DFT results

- monoclinic Ba3Al2Te6 [C2/c, monoclinic]: r²SCAN+rVV10 electron density-of-states effective mass 0.95 mₑ, Nc at 300 K 2.3e+19 cm^-3, energy difference between the first and second conduction bands 0.14 eV, hole effective mass 0.90 mₑ, hole density-of-states effective mass 0.93 mₑ, NV (300 K) 2.2e+19 cm^-3
- hexagonal SrMg2Ag3 [P6/mmm, hexagonal]: r2SCAN EFG Vzz (Sr) 2.11 ×10²¹ V/m², ηQ(Sr) 0.00, absolute value of the nuclear quadrupole coupling constant of strontium 15.5 MHz, maximum strontium nuclear quadrupole resonance (NQR) frequency 2.59 MHz, EFG Vzz (Mg) -0.82 ×10²¹ V/m², ηQ(Mg) 0.00
- cubic Hf3Zn3N [Fd-3m, cubic]: r2SCAN CIELAB lightness 76, CIE a* 0.00, b* value 6, colour coordinate C* (CIELAB) 6
- BiGaF6 [R-3]: r2SCAN mh (∥ ab) 3.6 mₑ, hole mass parallel to the c-axis 2.0 mₑ
- orthorhombic CaMg4Au [Pmma, orthorhombic]: r2SCAN V/N 24.1 Å³/atom
- orthorhombic WNi2Pd5 [Pbam, orthorhombic]: r2SCAN net magnetic moment μ 0.00 Bohr magnetons per atom
- tetragonal BaIrSn3 [I4mm, tetragonal]: r2SCAN plasma frequency 3.51 eV, rms Fermi velocity ⟨v_F²⟩^(1/2) 6.07 ×10⁵ m/s, resistivity–mean free path product (ρλ) 25.3 ×10⁻¹⁶ Ω m², min. plasma freq. 3.19 eV, largest principal plasma frequency 4.08 eV, product of resistivity and electron mean free path along the most favourable axis 19.1 ×10⁻¹⁶ Ω m²
- rhombohedral ZnIn2TiO6 [R3, rhombohedral]: r2SCAN Zn 3d orbital occupancy per atom 9.9, normalized first moment of the occupied Zn 3d projected density of states about the VBM -4.28 eV, In 5s orbital occupancy per atom 0.5, normalized first moment of the occupied In 5s projected density of states about the VBM -4.97 eV, In 5p orbital occupancy per atom 0.7, normalized first moment of the occupied In 5p projected density of states about the VBM -3.38 eV
- NaTlPb2Cl8 [P2/m]: r²SCAN+rVV10 calculated bandgap 1.69 eV
- Ca8ZnSn2 [C2/m]: r2SCAN bulk modulus B0 26 GPa
- monoclinic La3Al2Sn4 [C2/m, monoclinic]: r2SCAN reflectance trough wavelength 520 nm, reflectance at the local minimum of the reflection spectrum 45 %
- monoclinic Y16Se16F15 [Pm, monoclinic]: r²SCAN shifted to the HSE06 gap refractive index along the b axis at 589 nm 2.25, refractive index at 589 nm for light polarized nearly perpendicular to the ab plane 2.31, n (λ = 589 nm, E at 9° to a) 2.43